Simulation summary

Calculations on intact adsorbed SiMe3(OMe) on clean TiN(100) slab (coverage = 0.86/nm2) with r2SCAN on r2SCAN+rVV10 geometries yield a work function with the adsorbate of 2.05 eV.